Simulation summary

SCAN gives CCr8N3 (C222, No. 21) (remark: doubtful: it includes the strain energy of another functional's geometry) an E_form of -0.20 eV/atom. DFT-PBE gives L10-ordered GaMn an electronic DOS in a window of about ±0.2 eV centered on the Fermi energy of 0.476 states/eV per atom, a Fermi velocity averaged over the Fermi surface of 5.171 10⁵ m/s, a spin polarization around the Fermi energy of -27.69 % and a maximum site-projected spin moment of 2.533 μ_B. PET-OMAD-S (machine-learned potential) predicts that a neutral C vacancy defect (site 1 of 5) in C5GeSi4 (P3m1, No. 156) (40-atom host supercell, chemical potentials taken from the elemental phases) has a formation energy of 3.36 eV. Tersoff (force field) gives CSi4 (11-20) (R3m, No. 160) (7.0-Å-thick slab) a specific surface energy of 0.74 J/m^2.